Computed values

When lead zirconate titanate 50/50 (space group P4mm, tetragonal) is calculated with LDA+U, the calculated band gap is 2.04 eV.

We ran MACE-MPA-0 (machine-learned potential) on tetragonal strontium acetylide (space group I4/mmm, tetragonal) and found that its shear modulus (Hill average) is 18.97 GPa, its Young's modulus (Hill average) is 51.71 GPa, its elastic constant C11 is 102.2 GPa, its elastic constant C12 is 51.83 GPa, its elastic constant C13 is 12.90 GPa and its elastic constant C33 is 218.1 GPa.